Simulation summary

Within HSE12s, BaSrAlGe (Amm2) is found to have a lowest optical phonon at the zone centre (negative if imaginary) of 80.55 cm⁻¹.

LiIrSe2 (P-3m1, trigonal) was studied in PBEsol (remark: without LO-TO splitting), where its highest zone-center phonon equals 321 cm⁻¹.

Within HSE06, stannite Cu2ZnGeS4 (I-42m, tetragonal) is found to have a computed band gap of 1.8 eV. As measured, it has a band gap of 2.25 eV (stannite, 300 K, direct).

Within r²SCAN, GeTiO4 (Cmmm, orthorhombic) (remark: without LO-TO splitting) is found to have a highest zone-center phonon of 826 cm⁻¹.

Within PBEsol, Ag2GaBSe4 (I-4, tetragonal) (remark: doubtful) is found to have a hole mass (harmonic mean over directions) of 0.631 m_e.

ordered TlI0.5Cl0.5 (Amm2, orthorhombic) ((001) in-plane biaxial strain of +1%, no out-of-plane cell relaxation) was studied in HSE06, where its computed band gap equals 2.3 eV.

Within LAK, Ca3La3As2PS3 (Cm, monoclinic) is found to have a hole mass (harmonic mean over directions) of 0.735 m_e.

PbCd2SeS2 (Cm, monoclinic) was studied in PBEsol, where its formation energy equals -0.5 eV per atom.

ordered Mg0.5Cd0.25Zn0.25O (R3m, rhombohedral) was studied in PBEsol, where its elastic constant C13 equals 98.75 GPa, its elastic constant C33 equals 300.8 GPa, its elastic constant C44 equals 68.22 GPa, its Poisson's ratio (Hill average) equals 0.292, its longitudinal speed of sound in a polycrystal equals 6.712 km/s and its transverse speed of sound in a polycrystal equals 3.638 km/s.

Within PBEsol, Ba2Lu2AgAuSe2Te4 (Amm2, orthorhombic) is found to have a density of 7.828 g/cm³, a mean distance to the nearest neighbour of 2.806 Å, a lattice constant a of 10.75 Å, a lattice constant b of 4.336 Å, a lattice constant c of 14.55 Å and a mean distance from the Lu site to its 10 nearest neighbours of 3.184 Å.

MnAsSe4 (P-1, triclinic) was studied in r²SCAN, where its computed band gap equals 0.0 eV.

La2Ir (P-3m1, trigonal) was studied in r²SCAN, where its resistivity times mean free path, ρλ (in the basal plane) equals 20.97 10⁻¹⁶ Ω m² and its resistivity times mean free path, ρλ (along c) equals 19.41 10⁻¹⁶ Ω m².

Within MACE-MPA-0 (machine-learned potential), V2InN (P63/mmc, hexagonal) is found to have a lowest optical phonon at the zone centre (negative if imaginary) of 40.66 cm⁻¹.

ordered Sn0.5Si0.5HfO4 (C2/m, monoclinic) was studied in LDA, where its lowest optical phonon at the zone centre (negative if imaginary) equals 67.20 cm⁻¹.

Within LDA, Ag2CuIn (P4/mmm, tetragonal) (remark: without LO-TO splitting) is found to have a highest zone-center phonon of 185 cm⁻¹.

ordered CdS0.5Se0.25Te0.25 (Amm2, orthorhombic) was studied in vdW-DF-C09, where its bulk modulus equals 59 GPa.

ZrAgAl2 (P4/mmm, tetragonal) was studied in HSE06, where its formation energy equals -0.4 eV per atom.

SrLa2Cu (P4mm, tetragonal) was studied in HSE06, where its computed band gap equals 0.0 eV.

Within optPBE-vdW, 3R graphite (C) (at p = 4.5 GPa) (remark: doubtful: the k-mesh, or the interpolation on it, may be too coarse; without LO-TO splitting) is found to have a highest zone-center phonon of 1554 cm⁻¹. In experiments on C (diamond, Fd-3m) at ambient pressure, the highest zone-centre phonon is 1332 cm⁻¹ (single crystal, Raman).

ordered Sc0.5Al0.5N (P-4m2, tetragonal) (-1% isotropic strain within the (001) plane) was studied in r²SCAN, where its lowest optical phonon at the zone centre (negative if imaginary) equals 273.0 cm⁻¹, its mean lattice thermal conductivity at 300 K equals 94.62 W/(m K), its lattice thermal conductivity across the c axis at 300 K equals 109.6 W/(m K), its lattice thermal conductivity along the c axis at 300 K equals 64.74 W/(m K) and its mean lattice thermal conductivity at 300 K with a single isotope of each element equals 94.69 W/(m K).

Ag2InO4 (I41/a, tetragonal) was studied in r²SCAN, where its density of states within about 0.4 eV of the Fermi level equals 0.470 states/eV per atom.

TaAl (P21/m, monoclinic) was studied in HSEsol, where its density of states within about 0.2 eV of the Fermi level equals 0.349 states/eV per atom and its mean Fermi velocity equals 5.431 10⁵ m/s.

VRhGe (F-43m, cubic) was studied in LDA (remark: doubtful: the gap is so narrow that the bands may be inverted), where its electron effective mass equals 0.30 electron masses.

Rb2MgI3Cl (Immm, orthorhombic) was studied in r2SCAN+D3(BJ), where its lowest optical phonon at the zone centre (negative if imaginary) equals 29.78 cm⁻¹, its mean electronic relative permittivity equals 3.079 and its long-wavelength refractive index (mean over directions) equals 1.755.